First-principles data

* adsorbed SiH2I2 on θ-phase TaN(0001) with every next-layer N site taken by NH, coverage 1.12 per nm², reacted: split into SiH2I (on N) and I (unbound), 1 I-Si bond opened: vdW-DF2 (remark: not checked against measurements; an idealized termination; other products may be lower) energy change on reactive adsorption of the gas-phase molecule (negative if exothermic) -0.28 eV
* 4H-SiC in P63mc, S on C's site next to interstitial C, 4H polytype, charge +1, C1 symmetry, local vibrational mode: the 2nd highest of 2 found about its light atoms, mainly a stretch of Si-C: DFT-r2SCAN (remark: may lie within the host's longitudinal optical band) mode kinetic energy fraction on the defect C 0.29, fraction of the mode's kinetic energy on one C atom 1.42 Å from the defect C atom 0.23, fraction of the mode's kinetic energy on a nearby C atom 0.12, squared amplitude of the normalized mass-weighted eigenvector on a Si atom 1.72 Å from the defect C 0.12, angle between the c axis and the displacement of the defect C atom 56 degrees
* Al1 N1, pair made of a zirconium-on-aluminum substitution and a nitrogen-site vacancy, charge 0, spin 1, about Cs symmetry, nucleus: Al with 3 N at 1.89 to 1.92 Å, 2.84 Å from the atom with the most spin: DFT-HSE06 (remark: the isotropic part lacks core polarization) isotropic ²⁷Al HFCC 63.9 MHz, ²⁷Al dipolar hyperfine coupling b (A_∥ = a_iso + 2b) 7.04 MHz
* dissociation of adsorbed CH3F into adsorbed CH3 and adsorbed F on the Si-terminated (021) surface of ZrSi2 (c < a < b setting): rev-vdW-DF2 (remark: a structure isn't fully relaxed) TS C···F distance (bond cleavage) 1.88 Å, magnitude of the imaginary frequency at the transition state in the rigid-slab approximation 366 1/cm, net Bader charge of the adsorbate at the transition state -0.44 e, zero-point vibrational energy correction to the forward reaction barrier -0.12 eV
* monoclinic HfO2, pair made of a scandium-on-hafnium substitution and a scandium-on-hafnium substitution, charge -1, spin 1/2, about C1 symmetry, nucleus: Sc with 7 O at 2.06 to 2.33 Å, part of the defect, 2.17 Å from the atom with the most spin: r2SCAN on HSE06 geometries (remark: transition-metal guests' couplings missed their lab check; this charge is never the stable one) scandium-45 isotropic hyperfine constant -15.2 MHz, (A_∥ − a_iso)/2 for the ⁴⁵Sc nucleus -0.26 MHz
* alpha-quartz SiO2 in #154, boron interstitial, net spin moment: 1 μB for charge +2, 0 μB for charge +1, metastable defect configuration for charge +2: DD-r2SCAN (remark: one charge is never the lowest (negative U)) ΔQ in the one-dimensional configuration coordinate diagram (+2/+1) 4.00 amu^½ Å, peak atomic displacement for the +2/+1 charge-state pair 0.31 Å
* InP(110) surface without adsorbates, reaction AlMe3 → AlMe2* + Me* (dissociative adsorption), lateral cell area of 1.47 nm²: transition-state theory on r2SCAN+rVV10 (remark: this method missed its lab check on barriers) log10 of the surface reaction rate constant in s⁻¹, starting from the adsorbed state, at 100 °C 6.9, log10 of the surface reaction rate constant in s⁻¹, starting from the adsorbed state, at 200 °C 8.3, log10 of the surface reaction rate constant in s⁻¹, starting from the adsorbed state, at 300 °C 9.1, log10 of the surface reaction rate constant in s⁻¹, starting from the adsorbed state, at 400 °C 9.7
* O2/Ag(111), clean surface, molecular adsorption, coverage 0.87 nm⁻²: rev-vdW-DF2 (remark: the same calculation in r2SCAN+rVV10 missed its lab check) E_ad (negative values indicate attraction to the surface) -0.22 eV
* amorphous In-Ga-O with In:Ga = 2:1, Ga atom (bonded to 4 O; 3.98 Å from the defect) at an O vacancy (charge +2; the missing O was bonded to 4 In; nearest metals In at 2.3 Å, In at 2.3 Å, In at 2.5 Å, In at 2.7 Å and Ga at 3.8 Å): HSE06 on r2SCAN geometries (remark: such values missed their lab check; a learned potential made the glass) quadrupole interaction constant C_Q of the ⁷¹Ga nucleus -16.0 MHz
* Ni substituting for Ir at the Σ5 (310)[001] symmetric tilt grain boundary in CsCl-type IrAl, one solute atom per 0.85 nm²: DFT-r2SCAN (remark: not checked against measurements) Δ(2γ_int) per solute atom in the Rice-Wang model, solute at its most stable site on either fracture surface (negative = embrittling) -0.05 eV, solute-induced change in work of separation, with the solute at its most stable site on either fracture surface -0.01 J/m^2, surface segregation energy from a substitutional site in bulk IrAl, solute at its most stable site on either fracture surface (negative if bound) -0.29 eV
* bare Cu2O(111), Si atom (in C6H16NSi; bonded to 2 H and N, and to O and Cu of the surface) of reacted SiH3(NiPr2) (split into C6H16NSi (on Cu and O) and H (on Cu)), coverage 0.81 per nm²: r2SCAN on r2SCAN+rVV10 geometries (remark: another termination may be more stable; the surface is metastable, as it has a lower form; includes a rearrangement of the slab; other products may be lower) net Bader charge of the silicon atom in the ground state 2.86 e, Bader charge of Si with the core hole (hole charge included) 2.33 e, increase in the adsorbate's Bader electron population with the core hole (an overestimate of the charge transfer) 0.46
* Ga substituting for Si near the Si3N4/Al0.25Ga0.75N interfaces on both polar faces, 5.6 Å into a-Si3N4 from interface 1, where Si3N4 meets the metal-polar (0001) face of Al0.25Ga0.75N, site with 4 bonds to N: HISS (remark: one site in one model; includes a wider rearrangement of the stack; involves a charge at which the stack's own anions bond to each other; the same calculation in HSE06 missed its lab check) defect effective U parameter centered on charge state 0 0.68 eV
* amorphous In-Zn oxide (In:Zn = 1:2), Zn atom (bonded to 4 O; 2.94 Å from the defect) at interstitial H (charge -1; as H on metal; nearest metals Zn at 1.7 Å, Zn at 1.7 Å, Zn at 2.6 Å, Zn at 2.7 Å and Zn at 2.9 Å): HSE06 on r2SCAN geometries (remark: such values missed their lab check; a learned potential made the glass; usually not the lowest form at this charge; includes a lasting rearrangement of the glass) ⁶⁷Zn C_Q -19.0 MHz
* pristine Ru(0001) slab, band of the rock of CH3 bonded to C (the 2nd highest in wavenumber of 5 such; 2 modes per cell) at the reacting site after the step SiH3(NiPr2) → SiH3* + NiPr2*, A_cell = 1.0 nm²: r2SCAN+rVV10 (remark: such values missed their lab check in r2SCAN+rVV10; the product may have lower forms) intensity-weighted centroid of the harmonic frequencies 1132 1/cm
* the gas-phase ion-pair formation e⁻ + YCl3(PMe3) → YCl3⁻ + PMe3⁺ + e⁻: r2SCAN-D4//ωB97X-D3(BJ) (remark: not checked against measurements) 0 K thermochemical threshold energy 7.42 eV
* the aqueous cleavage of the Si-O bond of Si(OH)2F-OSiH3 (a cluster model of SiO2) by HF, 4 further explicit waters, etchant at 1 mol/L, associative path: PBE0-D3(BJ)/SMD//B3LYP-D4 (remark: this method missed its lab check) Gibbs free energy barrier at 25 °C (largest rise from the reactants or any preceding minimum) 41.3 kJ mol⁻¹, log10 of the per-bond transition state theory rate in s⁻¹ at 25 °C in 1 M etchant 5.6
* Cr solute at the Σ5(210)[001] STGB in bcc Mo, replacing the most tightly squeezed molybdenum atom, one solute atom for every 0.89 nm²: DFT-r2SCAN (remark: this method missed its lab check) ΔE_seg (bulk Mo substitutional reference, negative = exothermic segregation) -0.33 eV
* amorphous In-Ga-Zn oxide (In:Ga:Zn = 2:3:1), O atom (bonded to 1 In and 2 Ga at 1.86 to 2.08 Å), defect-free, quenched sample 6: LAK on r2SCAN geometries (remark: such values missed their lab check; a learned potential made the glass) ¹⁷O quadrupolar coupling constant C_Q 5.10 MHz
* cubic rocksalt (B1) GaN with lithium and hafnium substituting 2.08% and 4.17% of the cations, respectively, 0 GPa, Ga45Hf2LiN48 quasirandom supercell, single configuration: r2SCAN+rVV10 mean net Bader charge of Ga 1.75 e, mean net Bader charge of Li 0.89 e, mean net Bader charge of Hf 2.45 e, mean net Bader charge of N -1.76 e
* amorphous mixed oxide of indium, gallium and zinc in the atomic proportions 3:2:1, In atom (bonded to 6 O; to 5 O without the defect; 3.97 Å from the defect) at an O vacancy (charge 0; the missing O was bonded to 1 In and 2 Ga; nearest metals Ga at 1.5 Å, Ga at 1.7 Å, In at 2.7 Å, Ga at 3.3 Å and Zn at 3.6 Å): DFT-r2SCAN (remark: not checked against measurements; a learned potential made the glass; with the core hole its sign may differ) initial-state In 1s binding energy relative to the average for indium in the defect-free film -0.21 eV, ΔE_B(In 1s, initial state) with respect to the same site in the defect-free cell -0.09 eV
* α-Al2O3 in #167, pair made of a nitrogen-on-oxygen substitution and a zinc-on-aluminum substitution, charge -1, spin 1/2, about C1 symmetry, nucleus: Zn with 5 O at 1.94 to 2.19 Å and 1 N at 2.20 Å, part of the defect, 2.2 Å from the atom with the most spin: DD-PBE0 on HSE06 geometries (remark: the isotropic part lacks core polarization) isotropic part of the zinc-67 hyperfine coupling 2.59 MHz, ⁶⁷Zn anisotropic hyperfine constant b (A∥ = a + 2b) 5.15 MHz
* O vacancy with added H near the interface of amorphous Al2O3 on β-Ga2O3(-201), 3.3 Å on the β-Ga2O3 side of interface 1: DFT-HSE06 (remark: one site in one model) net spin magnetic moment in charge state +1 0.00 μB, shortest bond length of the H atom, to Ga, charge state +1 1.624 Å, IAO charge of the H atom, charge state +1 -0.18 e
* amorphous Ga-Zn oxide (Ga:Zn = 1:1), Zn atom (bonded to 4 O at 1.94 to 2.02 Å) (the higher in coupling of 2 such), defect-free, quenched sample 5: LAK on r2SCAN geometries (remark: such values missed their lab check; a learned potential made the glass) ⁶⁷Zn C_Q 24.3 MHz
* amorphous Ga-Zn-O with Ga:Zn = 1:2, O vacancy holding one H (charge 0; as H on metal; the missing O was bonded to 4 Zn; nearest metals Zn at 1.5 Å, Zn at 1.6 Å, Zn at 1.8 Å, Zn at 2.4 Å and Zn at 3.5 Å): LAK on r2SCAN geometries (remark: not checked against measurements; a learned potential made the glass; this form is never the stable one in HSE06) square root of the second central moment of the full EPR spectrum due to In, Ga and H hyperfine interactions 4.9 mT, rms EPR linewidth ΔB_rms (whole pattern, In, Ga and H hyperfine structure, top-contributing nucleus left out) 1.4 mT, spin delocalization (participation ratio, fraction of the ~160-atom cell) 0.051